| Crystal | Symmetry | System | Functional | Remark | Result |
|---|---|---|---|---|---|
| Ta$_{3}$Li$_{2}$N$_{5}$ | C2/m | - | DFT-r2SCAN | - | electronic DOS in a window of about ±0.4 eV centered on the Fermi energy 0.165 states/eV per atom |
| W$_{2}$TaS$_{4}$Se$_{2}$ | - | nanosheet | TM | doubtful | work function Φ 5.34 eV |
| In$_{4}$PAs$_{3}$(110) slab | Pmn2$_{1}$ | 8.3 Å film | DFT-r2SCAN | - | E$_{vac}$ − E$_{VBM}$ 5.08 eV |
| Ta2N | P-31m | Bi substituting for Ta, 1 in 18 | DFT-r2SCAN | - | energy of substitution 5.43 eV |
| TaGdO$_{4}$ | P2/c | ruthenium on the tantalum site (Ru$_\text{Ta}$), 1 in 4 | DFT-r2SCAN | - | cell spin magnetic moment 31 μ_B; maximum site-projected spin moment 6.764 μ_B |
| Fe2Si | P-62m | (10-10) surface, 22.2 Å film | DFT-r2SCAN | - | net magnetic moment μ 1.47 μB/atom |
| In4Al4N2As5P | Cm | - | PET-MAD-S 1.6 (machine-learned potential) | - | bulk modulus B$_{0}$ 74 GPa |
| CuRhCa$_{3}$ | Pmmn | - | DFT-PBEsol | - | bulk modulus B$_{0}$ 35 GPa |
| MoBr$_{4}$ | C2/m | neutral bromine vacancy (V$_\text{Br}$) (site 1 of 3), 30-atom cell, Mo-rich | rVV10 | doubtful | defect formation enthalpy ΔH$_{f}$ 2.03 eV |
| InSc$_{2}$N | P6$_{3}$/mmc | - | PET-MAD-S 1.6 (machine-learned potential) | without LO-TO splitting | highest optical phonon frequency at Γ 434 cm-1 |
| VTa$_{2}$O$_{6}$ | P$\bar{3}$1m | - | DFT-HSE06 | - | calculated band gap E$_{g}$ 1.93 eV |
| Hf3TiS4Se4 | Pm | sheet, 1 layer | r2SCAN+D3(BJ) | - | E$_{vac}$ − E$_{VBM}$ 6.02 eV |